Computed values

At the HSE06 (relaxed in HSE06) + transition-state theory with r²SCAN prefactors level, hydrogen interstitial (H_i) in amorphous InGaZnO4 (simulation cell of 168 atoms, sample ID 7) (remark: a learned potential made the glass; the activation energy is too high, to judge by measurements) shows an effective activation energy of defect diffusion, charge state +1, 100 to 400 °C of 1.03 eV and a log10 of the diffusion pre-exponential factor D0 in cm²/s, charge state +1, 100 to 400 °C of -1.7.